First-principles data

Formula  System  Theory  Shortest bond from adsorbate In to surface Cu [Å]
InMe2Cl adsorbed on bare Cu(111)  coverage 1.14 per nm², reacted: split into InCH3 (on Cu), CH3 (on Cu) and Cl (on Cu), 1 In-C and 1 In-Cl bonds opened  rev-vdW-DF2  2.59